Within optB88-vdW//rev-vdW-DF2, the reaction CHCHCHCHCH* → CHCHCCHCH* + H* on Si-terminated NiSi2(111) (remark: the same calculation in rev-vdW-DF2 missed its lab check) is found to have a forward activation barrier from the adsorbed reactant of 1.09 eV. the reaction CH3C* → CH3* + C* on Rh(111) was studied in rev-vdW-DF2 (remark: this method missed its lab check), where its forward activation barrier from the adsorbed reactant equals 1.69 eV. Within r²SCAN+rVV10//rev-vdW-DF2, the loss of one H atom from adsorbed CHCCH to the Mo(111) surface, leaving CHCC* and H* (remark: the same calculation in rev-vdW-DF2 missed its lab check) is found to have a forward activation barrier from the adsorbed reactant of 0.63 eV. Within rev-vdW-DF2, the reaction Ru(cyclo[CH2CHCHCHCHCH])(PhEt)* → Ru(PhEt)* + cyclo[CH2CHCHCHCHCH]* on Ru(0001) (PhEt: ethylbenzene) (remark: this method missed its lab check; the saddle has no imaginary mode on a rigid slab; the barrier may be far too high, as the path may not begin at the reactant's lowest pose; DFT didn't follow the whole path) is found to have a forward activation barrier from the adsorbed reactant of 1.05 eV. the reaction SiHCH3* → SiCH3* + H* on Si-terminated tetragonal MoSi2(112) was studied in RPBE//rev-vdW-DF2, where its forward activation barrier from the adsorbed reactant equals 0.59 eV. the reaction AlH2(acac)* → AlH(acac)* + H* on Cu(111) (acac: acetylacetonate) was studied in rev-vdW-DF2 (remark: this method missed its lab check; the saddle is mainly another motion than the bond's breaking; further bonds break past the saddle), where its forward activation barrier from the adsorbed reactant equals 0.17 eV and its apparent activation barrier, referenced to the gas-phase reactant equals -1.23 eV. SiH2I2* → SiHI2* + H* on Si-terminated HfSi(210) (b < c < a) was studied in optB88-vdW//rev-vdW-DF2 (remark: the same calculation in rev-vdW-DF2 missed its lab check; it probably has a faster way to split), where its forward activation barrier from the adsorbed reactant equals 0.21 eV and its apparent activation barrier, referenced to the gas-phase reactant equals -1.80 eV. Within rev-vdW-DF2, *SiH3SiH2SiH2 → *SiH3SiH2 + *SiH2 on the Si-terminated (110) facet of Mo5Si3 (remark: this method missed its lab check; a bond is so stretched that an adsorbate may be little more than its pieces) is found to have a forward activation barrier from the adsorbed reactant of 0.42 eV. Within optB88-vdW//rev-vdW-DF2, the elementary step CHCH(C)O* + * → CHCHO* + C* on Ir(211) (remark: the same calculation in rev-vdW-DF2 missed its lab check) is found to have a forward activation barrier from the adsorbed reactant of 0.52 eV. Within r²SCAN+rVV10//rev-vdW-DF2, CH3OH_ads → CH3O_ads + H_ads on silicon-terminated TiSi2(111) with the C54 structure (remark: the same calculation in rev-vdW-DF2 missed its lab check) is found to have a forward activation barrier from the adsorbed reactant of 0.54 eV and an apparent activation barrier, referenced to the gas-phase reactant of -0.02 eV. Within r²SCAN+rVV10//rev-vdW-DF2, the reaction Cu(vtms)* → Cu* + vtms* on Al-terminated θ-CuAl2(001) (vtms: vinyltrimethylsilane, SiC5H12) (remark: the same calculation in rev-vdW-DF2 missed its lab check; the saddle has no imaginary mode on a rigid slab; the surface itself rearranges) is found to have a forward activation barrier from the adsorbed reactant of 0.39 eV. *SiClOCH3 → *CH3O + *SiCl on the Si-terminated (10-12) facet of TaSi2 was studied in r²SCAN+rVV10//rev-vdW-DF2 (remark: the same calculation in rev-vdW-DF2 missed its lab check), where its forward activation barrier from the adsorbed reactant equals 0.07 eV.